Computed values

With r2SCAN+rVV10, we obtain for the Fd-3m C(110)/F-43m BeSe(110) interface a work of separation (WoS) of 1.09 J/m2 and an interface dipole (ID) of 0.81 eV.